The reaction N-H* + ZrCp(NMe2)3 → N-Zr(C5H5)(NMe2)2* + HNMe2 (first ligand exchange) on α-cristobalite SiO<sub>2</sub>(101) functionalized with 4.9 NH<sub>2</sub> groups per square nanometer (periodic cell with a 1.63 nm² cross section) was studied in transition-state theory on r2SCAN+rVV10 (remark: this method missed its lab check on barriers; the surface is metastable, as it has a lower form), where its log_10 k(100 °C) for barrier crossing by the adsorbed reactant (k in s⁻¹) equals 7.9, its log_10 k(200 °C) for barrier crossing by the adsorbed reactant (k in s⁻¹) equals 8.8, its log_10 k(300 °C) for barrier crossing by the adsorbed reactant (k in s⁻¹) equals 9.4 and its log_10 k(400 °C) for barrier crossing by the adsorbed reactant (k in s⁻¹) equals 9.8.
The reaction Ga(CH3)2* + H* → GaCH3* + CH4(g) (elimination from an adsorbed fragment; the group's CH3 leaves with the other site's H) at the two atoms of one dimer (Ge-Ga(CH3)2 and Ge-H) on otherwise H-covered Ge(001)-2×1 (2.56 nm² cell) was studied in transition-state theory on r2SCAN+rVV10 (remark: not checked against measurements), where its log10(k/s⁻¹) at 300 °C equals -2.0, its log10(k/s⁻¹) at 400 °C equals 0.1 and its log10(k/s⁻¹) at 500 °C equals 1.7.
The reaction N-H* + Al(iBu)3 → N-Al(iBu)2* + isobutane (first ligand exchange) on (0001) face of β-Si<sub>3</sub>N<sub>4</sub> bearing 6.0 NH<sub>2</sub> and 6.0 NH per 100 Å² (periodic cell with a 1.50 nm² cross section) was studied in transition-state theory on rev-vdW-DF2//r2SCAN+rVV10 (remark: r2SCAN+rVV10 missed its lab check on barriers), where its log_10 k(100 °C) for barrier crossing by the adsorbed reactant (k in s⁻¹) equals -2.8, its log_10 k(200 °C) for barrier crossing by the adsorbed reactant (k in s⁻¹) equals 0.5, its log_10 k(300 °C) for barrier crossing by the adsorbed reactant (k in s⁻¹) equals 2.6 and its log_10 k(400 °C) for barrier crossing by the adsorbed reactant (k in s⁻¹) equals 4.1.